Simulation summary

RPBE ΔSCF on r2SCAN+rVV10 geometries predicts that a C atom (in C4H10AlO; bonded to 3 H and Al) of the adsorbed product of the step AlMe2(OiPr) → AlMe(OiPr)* + Me* on Ir(111) (clean surface) (coverage 0.98 × 10¹⁴ cm⁻²) (remark: its lab check passed, but had no case like this; the product may have lower forms) has a C 1s core-level binding energy (CLBE, Fermi-level reference, aligned to one measured peak) of 283.16 eV.
PBEsol on HSE06 geometries gives S on N's site next to a vacancy of B in BN (space group F-43m) (charge +1, spin 1/2, about Cs symmetry, nucleus: S with 3 B at 1.88 to 1.89 Å, part of the defect, 2.37 Å from the atom with the most spin) (remark: may be spin-contaminated) an e²Qq/h of ³³S of -20.5 MHz and a Voronoi spin population of the atom of 0.049 electrons.